Within PBEsol on HSE06 geometries, nitrogen-site chlorine (ClN) in aluminium nitride (AlN) (charge -1, spin 1/2, about Cs symmetry, nucleus: Al with 4 N at 1.83 to 1.90 Å, 5.22 Å from the atom with the most spin, mean of 4 alike) is found to have an aluminum-27 nuclear quadrupole coupling eQV_zz/h of -3.51 MHz and a spin density integrated over the atom's Voronoi cell of 0.005 electrons.
Within HSE06, a pair made of oxygen-site fluorine and hydrogen in an interstitial position (F_O–H_i) in sapphire (aluminum(III) oxide) (charge -1, spin 1/2, about C1 symmetry, nucleus: Al with 6 O at 1.79 to 2.00 Å, 3.22 Å from the atom with the most spin) (remark: this charge is never the stable one) is found to have an aluminum-27 nuclear quadrupole coupling eQV_zz/h of -6.50 MHz, an asymmetry of the EFG tensor of 0.36, a spin density integrated over the atom's Voronoi cell of 0.009 electrons, a s contribution to the site's PAW-sphere spin magnetisation of 0.005 electrons, a p-orbital spin population in the atom's PAW sphere of 0.004 electrons and a Nd↑ − Nd↓ in the atom's PAW sphere of 0.001 electrons.